Task: estimate the PET-OMat-S (machine-learned potential) result for NiCo6W3Nb3 (#8).
Answer: bulk modulus 224 GPa

Task: estimate the revPBE result for Sc2YN3 (#164).
Answer: bulk modulus 172 GPa

Task: estimate the PET-OMat-S (machine-learned potential) result for Sn3Ge2Pb (P3m1).
Answer: bulk modulus 36 GPa

Q: What does MACE-MPA-0 (machine-learned potential) give for In2GaN3 (P3m1)?
A: The bulk modulus is 120 GPa.

Q: What does SevenNet-0 (machine-learned potential) give for Ba2TiNbTe6 (P-3m1)?
A: The bulk modulus is 30 GPa.

Task: estimate the PET-OMat-S (machine-learned potential) result for ordered Sn0.125Si0.375Ge0.5 (#215).
Answer: bulk modulus 63 GPa

Task: estimate the SevenNet-l3i5 (machine-learned potential) result for Co3Pt3Fe2 (#99).
Answer: bulk modulus 221 GPa

Task: estimate the LDA result for Ge2Sc2Te5 (P-3m1).
Answer: bulk modulus 41 GPa